DFT results

r²SCAN+rVV10 run on Si(001)-(2×1) surface terminated with hydrogen except at the reaction site, band of the Ge-H stretch of GeH bonded to Ge and Si (one mode per cell) at the reacting site after the step GeH3* → GeH* + H2(g) (at the two atoms of one dimer (Ge-GeH3 and Ge-H)), slab model with a cell area of 2.4 nm² (remark: the product may have lower forms) finished: mean length of the bonds involved in the stretch = 1.603 Å, Cartesian force constant of the bonded pair projected onto the bond axis = 11.6 eV/Å²
r²SCAN+rVV10 run on amorphous SiO2 with a surface OH density of 4.1 nm⁻², band of the Si-O stretch of OH bonded to Si (mixed with the motion of the slab's own bonds; the lower in wavenumber of 2 such; 2 modes per cell) at the reacting site before the step O-H* + O-HfCl3* → (O)2HfCl2* + HCl (earlier: HfCl4 binds at O-H and loses Cl as HCl), slab model with a cell area of 1.5 nm² (remark: one small patch, and a learned potential made the glass) finished: mean length of the bonds involved in the stretch = 1.610 Å, Cartesian force constant of the bonded pair projected onto the bond axis = 29.6 eV/Å², share of the assigned vibration in the band = 64 %